First-principles data

We ran r2SCAN with HSE06 band edges on the O self-interstitial in bismuth trioxide in P2$_1$/c (growth conditions most conducive to defect formation) (remark: further charges may be stable) and found that its defect formation energy at mid-gap is 0.36 eV.
When the AlMnSm$_3$S$_7$(11$\bar{2}$0) surface in P6$_3$ (terminated by Sm over SmS$_2$) is calculated with r2SCAN (remark: 4f moments left out), the Mn magnetic moment (topmost sites, within atomic spheres) is 4.16 μB.
We ran r2SCAN on the IrRhSr$_2$O$_6$(0 0 1) surface in C2/m (terminated by a half layer of SrO over O and Rh) and found that its work function Φ is 2.99 eV.
We ran r2SCAN on the (001) surface of LaCoZn2 in Cmcm (ending in Zn over LaCo) and found that its work function Φ is 3.87 eV.
We ran r2SCAN+U on a configurationally random alloy of V$_{0.25}$Mn$_{0.75}$O$_2$ in P4$_2$/mnm and found that its formation energy is -2.00 eV/atom.
When the (310) surface of Sr4Bi3 in I-43d (ending in SrBi2 over 2 Sr and, on the other side, ending in Sr over Bi) is calculated with r2SCAN+rVV10, the average surface formation energy is 0.64 J m⁻² and the mean direction-averaged surface stress (tensile positive) is 0.4 N/m.
We ran HSE06 on the Na$_2$BaMgP$_2$O$_8$(10$\bar{1}$0) surface in P$\bar{3}$ (terminated by O over NaPO, from the bulk band edges) and found that its ionization energy is 8.08 eV.
When Se-site F in Ba$_2$AsSe$_3$Br in Pnma (Wyckoff 8d, x = 0.21, y = 0.0, z = 0.42) is calculated with HSE06, the (+/0) charge transition level above the VBM is 1.04 eV, the donor ionization energy (+/0) is 1.55 eV, the acceptor ionization energy (0/-) is 1.59 eV and the (0/-) charge transition level below the CBM is 1.00 eV.